First-principles data

GGA-PBEsol predicts that a neutral missing lead atom (VPb) (next to 3 S and 3 Se) in MgPb₂S₂Se (No. 156) (24-atom supercell, referenced to the pure elements) has an E_form of 2.3 eV.

PET-OMat-S (machine-learned potential) predicts that a neutral missing zinc atom (VZn) (site 5 of 5) in Hg₂S₆TeZn₅ (No. 160) (42-atom supercell, referenced to the pure elements) has an E_form of 1.6 eV.

HSE06+D3(BJ) predicts that a neutral Hg-on-Ca antisite in Ca2HgBr6 (C2/m) (27-atom cell, from the pure elements) (remark: doubtful: it includes the strain energy of another functional's geometry) has an E_form of 5.3 eV.

GGA-PBEsol gives a neutral Cr interstitial in CrAu3 (I4/mmm) (32-atom cell, Cr-rich) an E_form of 3.0 eV.

HSE predicts that a neutral missing gallium atom (Va_{Ga}) in intermetallic MgV₂Ga₄ (No. 139) (28-atom supercell, referenced to the pure elements) (remark: doubtful: it includes the strain energy of another functional's geometry) has an E_form of 1.1 eV.

r²SCAN gives a neutral iron-on-palladium antisite defect (FePd) (site 3 of 3) in intermetallic FePd₃ (No. 139) (supercell of 32 atoms, under palladium-rich conditions) an E_form of 0.7 eV.

PET-OMAD-S (machine-learned potential) predicts that a neutral missing silver atom (VAg) in intermetallic Sc₃Pt₂Ag₃ (No. 157) (24-atom supercell, referenced to the pure elements) has an E_form of 1.3 eV.

r2SCAN+SOC predicts that a neutral Ga vacancy in Y2GaSi2 (P4/mbm) (30-atom cell, from the pure elements) (remark: doubtful: it includes the strain energy of another functional's geometry) has an E_form of 1.0 eV.

HSE predicts that a neutral scandium-on-rhodium antisite defect (ScRh) in scandium rhodium copper boride Sc₂Rh₄Cu₂B (No. 139) (36-atom supercell, referenced to the pure elements) (remark: doubtful: it includes the strain energy of another functional's geometry) has an E_form of 1.6 eV.

GGA-PBEsol gives a neutral fluorine interstitial defect (Fᵢ) in Ba₃Bi₂Na₃P (No. 157) (27-atom supercell, referenced to the pure elements) an E_form of -4.1 eV.

SevenNet-l3i5 (machine-learned potential) predicts that a neutral Mo vacancy in WMoRh2 (Pmm2) (32-atom cell, from the pure elements) has an E_form of 1.2 eV.

PET-OMat-S (machine-learned potential) gives a neutral palladium-on-barium antisite defect (PdBa) in intermetallic BaPd₄Bi₂ (No. 136) (28-atom supercell, referenced to the pure elements) an E_form of 1.8 eV.

r²SCAN predicts that a neutral missing sulfur atom (VS) (6-fold site) in GeS₅Sr₄ (No. 79) (40-atom supercell, referenced to the pure elements) has an E_form of 4.4 eV.

BEEF-vdW predicts that a neutral missing rhodium atom (VRh) in intermetallic YScRhPt (No. 99) (32-atom supercell, referenced to the pure elements) (remark: doubtful: it includes the strain energy of another functional's geometry) has an E_form of 1.9 eV.

HSE gives a neutral oxygen interstitial defect (Oᵢ) in Al₃In₂P₂Sb₃ (No. 8) (30-atom supercell, referenced to the pure elements) (remark: doubtful: it includes the strain energy of another functional's geometry) an E_form of -3.1 eV.

r²SCAN gives a neutral missing copper atom (VCu) in intermetallic CuInSn₂ (No. 123) (32-atom supercell, referenced to the pure elements) an E_form of -0.4 eV.

rVV10 predicts that a neutral selenium-on-tellurium antisite defect (SeTe) in Pt₃S₂Se₂Te₂ (No. 12) (27-atom supercell, referenced to the pure elements) has an E_form of -0.1 eV.

GGA-PBEsol predicts that a neutral lanthanum-on-indium antisite defect (LaIn) in CsCl-type InLa (No. 221) (supercell of 32 atoms, under indium-rich conditions) (remark: doubtful) has an E_form of 2.3 eV.

r2SCAN+rVV10 predicts that a neutral missing vanadium atom (Va_{V}) in intermetallic VCo₇ (No. 225) (supercell of 32 atoms, under cobalt-rich conditions) (remark: doubtful) has an E_form of 1.5 eV.

r²SCAN gives a neutral copper-on-aluminum antisite defect (CuAl) (next to 6 Al, 3 Co and 3 Cu) in intermetallic CoCuAl₄ (No. 156) (24-atom supercell, referenced to the pure elements) an E_form of 0.5 eV.

r2SCAN+rVV10 gives a neutral missing selenium atom (VSe) (site 1 of 3) in ordered MoSe₁.₅Te₀.₅ (No. 160) (24-atom supercell, referenced to the pure elements) an E_form of 3.3 eV.

r²SCAN gives a neutral missing silver atom (VAg) (next to 4 Te) in gold silver telluride AuAg₅Te₈ (No. 82) (28-atom supercell, referenced to the pure elements) an E_form of 0.4 eV.

WC predicts that a neutral Zr-on-In antisite (site 1 of 2) in Zr3In (P63/mmc) (32-atom cell, Zr-rich) (remark: doubtful: it includes the strain energy of another functional's geometry) has an E_form of 0.3 eV.

r²SCAN gives a neutral sulfur-on-selenium antisite defect (SSe) (site 4 of 4) in Ge₆SSe₄Te (No. 156) (36-atom supercell, referenced to the pure elements) an E_form of 0.0 eV.